orthorhombic Co3Ni3Si4 (space group Pmm2, #25), neutral Ni vacancy (VNi) (next to 2 Co, 3 Ni and 6 Si), supercell size: 30 atoms
functional: r²SCAN+rVV10
DOS within ~0.4 eV of E_F: 0.559 states/eV per atom
spin polarization near the Fermi level: -16.57 %
total magnetization of the cell: 7.819 Bohr magnetons
maximum atom-resolved spin moment: 1.345 Bohr magnetons

monoclinic PtPd3Ag2 (space group P21/m, #11)
functional: EV93
DOS within ~0.4 eV of E_F: 0.972 states/eV per atom

In2AlN2As (space group Imm2), neutral Al vacancy, 30-atom cell
functional: LDA
DOS within ~0.4 eV of E_F: 0.108 states/eV per atom

V2Co3NiSi6 (space group R3m), neutral Si vacancy (site 3 of 6), 36-atom cell
functional: HISS
DOS within ~0.4 eV of E_F: 0.264 states/eV per atom

trigonal ZnC (space group P-3m1, #164), neutral C vacancy (VC), supercell size: 36 atoms
functional: HSE06+D3(BJ)
remark: doubtful
DOS within ~0.4 eV of E_F: 0.172 states/eV per atom

rhombohedral MgRh2BiO6 (space group R3, #146)
functional: PBEsol
DOS within ~0.4 eV of E_F: 0.307 states/eV per atom

hexagonal Pt13Ag3 (space group P-6m2, #187), Au on the Pt site (AuPt) (next to 2 Ag and 10 Pt), 1-in-26 replacement
functional: r2SCAN
DOS within ~0.4 eV of E_F: 0.985 states/eV per atom

hexagonal MgZnGa (space group P-6m2, #187)
functional: r²SCAN+D3(BJ)
DOS within ~0.4 eV of E_F: 0.273 states/eV per atom

LaCuGa (space group P31m)
functional: r²SCAN+SOC
DOS within ~0.4 eV of E_F: 0.541 states/eV per atom

cubic Pa3P4 (space group I-43d, #220), neutral H interstitial defect (H_i), supercell size: 28 atoms
functional: r2SCAN
DOS within ~0.4 eV of E_F: 1.219 states/eV per atom

tetragonal Zr4Nb4Ni (space group I4/mmm, #139)
functional: r²SCAN+rVV10
DOS within ~0.4 eV of E_F: 1.221 states/eV per atom

CsCl-type RuAl, Co on the Ru site (CoRu), 1-in-16 replacement
functional: optB86b-vdW
DOS within ~0.4 eV of E_F: 0.768 states/eV per atom

monoclinic Y4GaTeSe2 (space group P2/m, #10), Al on the Ga site (AlGa), 1-in-4 replacement
functional: r²SCAN+rVV10
DOS within ~0.4 eV of E_F: 0.358 states/eV per atom

orthorhombic Ti5Ga2Sn (space group Fmmm, #69), Ge on the Sn site (GeSn), 1-in-4 replacement
functional: LDA
DOS within ~0.4 eV of E_F: 1.275 states/eV per atom

rhombohedral La2Sc (space group R32, #155), K on the La site (KLa) (next to 6 La and 6 Sc), 1-in-16 replacement
functional: r2SCAN
DOS within ~0.4 eV of E_F: 1.510 states/eV per atom

Ta2MoGe2Si4 (space group C2), neutral Si vacancy (next to 2 Ge, 3 Mo, 3 Si and 2 Ta), 27-atom cell
functional: HSE12s
DOS within ~0.4 eV of E_F: 0.267 states/eV per atom

orthorhombic ZrNiSi (space group Pnma, #62), neutral Si vacancy (VSi), supercell size: 24 atoms
functional: MS-PBEl
DOS within ~0.4 eV of E_F: 0.566 states/eV per atom

rock-salt ZrN (space group Fm-3m)
functional: LDA
DOS within ~0.4 eV of E_F: 0.312 states/eV per atom

tetragonal Hf3Te2 (space group I4/mmm, #139), Al on the Hf site (AlHf) (10-fold site), 6.67% Al substitution
functional: HSE06+D3(BJ)
DOS within ~0.4 eV of E_F: 0.346 states/eV per atom

trigonal Mo2Al (space group P-3m1, #164), neutral Al vacancy (VAl), supercell size: 27 atoms
functional: HSE06
DOS within ~0.4 eV of E_F: 0.401 states/eV per atom

Mg4IrRh3 (space group R-3m), neutral Ir vacancy, 32-atom cell
functional: MS0
DOS within ~0.4 eV of E_F: 0.638 states/eV per atom

trigonal SnGeSi4 (space group P3m1, #156), In on the Ge site (InGe) (next to 1 Ge and 3 Si), 1-in-6 replacement
functional: optB86b-vdW
DOS within ~0.4 eV of E_F: 0.099 states/eV per atom

Hf2Nb2CN3 (space group P4/mmm)
functional: r²SCAN+rVV10+SOC
DOS within ~0.4 eV of E_F: 0.397 states/eV per atom

cubic Sc3GaN (space group Pm-3m, #221), neutral Ga-on-N antisite (GaN), supercell size: 35 atoms
functional: HSE06
DOS within ~0.4 eV of E_F: 0.309 states/eV per atom

TaW3SSe7 (space group Cm)
functional: optB88-vdW
DOS within ~0.4 eV of E_F: 0.277 states/eV per atom

tetragonal Zr4FeCo (space group I422, #97)
functional: BEEF-vdW
DOS within ~0.4 eV of E_F: 1.087 states/eV per atom

Y2Pd9Te (space group P4/mmm), Fe substituting for Pd (site 2 of 4), 1 in 36
functional: PBEsol
DOS within ~0.4 eV of E_F: 0.532 states/eV per atom
spin polarization near the Fermi level: -15.96 %
total magnetization of the cell: 3.833 Bohr magnetons
maximum atom-resolved spin moment: 3.039 Bohr magnetons

monoclinic Ti11Sb5 (space group C2, #5)
functional: optB88-vdW
DOS within ~0.4 eV of E_F: 1.113 states/eV per atom

Ni2AuSn4 (space group R-3m), Pd substituting for Au, 1 in 4
functional: PBEsol
DOS within ~0.4 eV of E_F: 0.368 states/eV per atom

tetragonal HfFe2Al (space group P4/mmm, #123), neutral Fe-on-Hf antisite (FeHf), supercell size: 32 atoms
functional: r2SCAN
remark: doubtful: the cells may be in different spin or electronic states, so their differences needn't come from the stated change
DOS within ~0.4 eV of E_F: 0.769 states/eV per atom
spin polarization near the Fermi level: -34.09 %
maximum atom-resolved spin moment: 2.695 Bohr magnetons

rhombohedral K2FeRuO6 (space group R-3m, #166)
functional: r2SCAN
DOS within ~0.4 eV of E_F: 0.410 states/eV per atom
spin polarization near the Fermi level: 7.62 %
maximum atom-resolved spin moment: 3.503 Bohr magnetons

Au4Cu (space group C2/m), neutral Au-on-Cu antisite, 30-atom cell
functional: r2SCAN
DOS within ~0.4 eV of E_F: 0.271 states/eV per atom